Simulation summary

one H2S molecule on free-standing graphene with a six-atom hole (one ring) whose 6 rim atoms each carry one H, at the transition state for passing through by r²SCAN+rVV10 => highest harmonic vibrational frequency of the guest (sheet fixed) 2671 cm-1, 2nd highest harmonic vibrational frequency of the guest (sheet fixed) 2652 cm-1, 3rd highest harmonic normal-mode frequency of the guest with all host atoms frozen 1162 cm-1, 4th highest harmonic wavenumber of the guest species (membrane atoms fixed) 560 cm-1, 5th highest harmonic wavenumber of the guest species (membrane atoms fixed) 522 cm-1, 6th highest harmonic wavenumber of the guest species (membrane atoms fixed) 351 cm-1
pristine TiN(100), reaction AlMe2(OiPr) → C5H12AlO* + H* (by C-H scission, on the surface's metal atoms; AlMe2(OiPr) = isopropoxodimethylaluminium), 1.16 nm² surface unit cell by rev-vdW-DF2//r²SCAN+rVV10 (remark: not checked against measurements) => ΔE_rxn (separated reactants → adsorbed products) -1.21 eV
an O vacancy with added N near the interface of amorphous Al2O3 on amorphous InGaZn4O7, 0.2 Å into the amorphous InGaZn4O7 from interface 2 by HSE06 hybrid DFT (remark: one site in one model; a metastable level; the glass itself may hold the carrier; this method missed its lab check) => ε(0/-1) − E_VBM, a-InGaZn4O7 1.69 eV
Hf0.5Zr0.5O2 (polar orthorhombic Pca2₁) doped with La on 6.25% of the cation sublattice and charge-balanced by vacancies on 1.56% of O sites, lattice-matched to the polar phase's (111) plane under 0% biaxial strain, own minimum-energy orientation, cation disorder from a single Hf15Zr15La2O63 SQS by r²SCAN+rVV10 => CN_eff(O) 3.3, average first-shell bond length of O 2.142 angstrom
(0001) surface of β-Si3N4 with 6.0 OH and 6.0 NH groups per square nanometre, reaction O-H* + Hf(MeCp)2Me(OMe) → O-Hf(MeCp)2Me* + MeOH (Hf(MeCp)2Me(OMe) = methoxo(methyl)bis(methylcyclopentadienyl)hafnium), 1.50 nm² surface unit cell, gas-phase pressure of 10 Pa by transition-state theory on rev-vdW-DF2//r²SCAN+rVV10 (remark: this method missed its lab check on sticking probabilities; the slab has a lower form) => log10 of the net turnover frequency in s⁻¹ at 150 °C, neglecting competing reactions -3.8, log10 of the net turnover frequency in s⁻¹ at 250 °C, neglecting competing reactions -4.0, log10 of the net turnover frequency in s⁻¹ at 350 °C, neglecting competing reactions -4.1, log10 of the net turnover frequency in s⁻¹ at 450 °C, neglecting competing reactions -4.2
gas-phase reaction cyclo[C(CH2CH3)(SiCl3)CHCHCHCH] → cyclo[C(SiCl3)CHCHCHCH] + C2H5 by rev-vdW-DF2//PBE0-D3(BJ) => reaction enthalpy at 298 K 285.0 kJ mol⁻¹
monoclinic Ga2O3 (gallia) (C2/m, #12), β-Ga2O3 structure, b < c < a, β = 104°, (100)[00-1] shear, other stress components relaxed by HSE06 on r²SCAN geometries (remark: on a coarse k-mesh that may miss the band edges) => band gap at the r2SCAN maximum stress 3.33 eV
wurtzite AlN co-doped with Ca (16.7% of cation sites) and Si (16.7% of cation sites), film orientation (0001), -2% biaxial strain, single quasi-random Al32Ca8Si8N48 supercell, mono-domain by r²SCAN+rVV10 (remark: not checked against measurements) => elastic constant C11 338 GPa, elastic constant C12 150 GPa, elastic constant C13 105 GPa, elastic constant C33 329 GPa, elastic constant C44 84 GPa
Ga-substituted wurtzite Al0.67Sc0.33N (16.7% cation-site substitution), (0001) film, ε_xx = ε_yy = +1%, single SQS cell (Al24Sc16Ga8N48) by DFT (PBEsol) (remark: the same calculation in r2SCAN+rVV10 missed its lab check) => k_t² 26.1 %
Si (elemental silicon), N interstitial (N_{i}), charge state +1, free-carrier scattering neglected by r²SCAN + T-matrix and Boltzmann transport (remark: this method missed its lab check on dopants that give free carriers; rough, as an atom is too loosely held to be harmonic) => defect concentration at which κ_latt(300 K) is 10% below its defect-free value 3.9e+18 cm^-3, defect concentration at which κ_latt(300 K) is 50% below its defect-free value 6.8e+19 cm^-3
Si-N bond scission by aqueous HF in Si(NH2)2F-NHSiH3 (a model cluster for Si3N4), 1 M etchant, 4 more waters treated explicitly, associative channel by r²SCAN-D4/SMD//B3LYP-D4 (remark: this method missed its lab check; in ωB97M-V/SMD it lies below a neighboring minimum, so is no barrier from that side) => ΔG‡ of TS4 (H transfer) measured from the separated reactants at 25 °C -59.0 kJ mol⁻¹
cubic Al (aluminium) (Fm-3m, #225), W-O pair (W on Al's site and interstitial O), 4.31 Å pair in a 108-site cell, 1 host atom common to both first shells, O–Al coordination number 4 by PBEsol on rescaled r²SCAN geometries (remark: not checked against measurements; takes r2SCAN's k-mesh correction, which is too large for this functional; may not be converged with the k-mesh) => binding energy E_b (positive values indicate an attractive interaction) 0.083 eV
Ru(EtCp) adsorbed on Al-terminated RuAl(100) by rev-vdW-DF2 (remark: this method missed its lab check) => E_f [reference phases: Ru(s), CH4(g), H2(g)] 5.76 eV
B atom occupying an Ti site in amorphous Ti42C17N41, averaged over the different sites by r2SCAN meta-GGA (remark: not checked against measurements; a learned potential made the glass; some hops differ from the host atom's; sites were chosen for an easy hop of the host's atom) => E_bind to an adjacent Ti vacancy (> 0 for attraction) 0.37 eV, activation energy offset from titanium self-diffusion by vacancy hopping (migration energy difference minus vacancy binding energy) 0.44 eV
strontium–yttrium neutral-atom pair in isolation, screened-to-unscreened ratio of the internuclear potential, for the lowest state found by scalar-relativistic r²SCAN (remark: not checked against measurements) => screening function of the repulsive pair potential at 1.3 Å 0.00399, screening function of the repulsive pair potential at 1.4 Å 0.00298, screening function of the repulsive pair potential at 1.5 Å 0.00221, screening function of the repulsive pair potential at 1.6 Å 0.00163, screening function of the repulsive pair potential at 1.8 Å 0.000879, screening function of the repulsive pair potential at 2 Å 0.000470
reaction intermediate of Ni(CH2CHCH2)2 + BH3 → NiH(CH2CHCH2) + BH2CH2CHCH2 (ligand exchange, gas phase), singlet, both breaking and forming bonds present by r²SCAN-D4//ωB97X-D3(BJ) (remark: not checked against measurements) => enthalpy at 298 K with respect to the infinitely separated reactants -116.1 kJ mol⁻¹